## (101)-oriented alpha-cristobalite SiO2 with 4.9 Q3 Si-OH surface sites per nm², band of the bend of HfH bonded to two Cl and two O (mixed with the motion of the slab's own bonds; Si-O stretch of OH bonded to Hf and Si; one mode per cell) at the reacting site after the step O-HfCl3* + H2 → O-HfHCl2* + HCl (earlier: HfCl4 binds at O-H and loses Cl as HCl), 1.6 nm² surface cell
rev-vdW-DF2 results
remark: such values missed their lab check in r2SCAN+rVV10; the product may have lower forms; less sure, as it couples to atoms that were held
harmonic wavenumber: 727 cm-1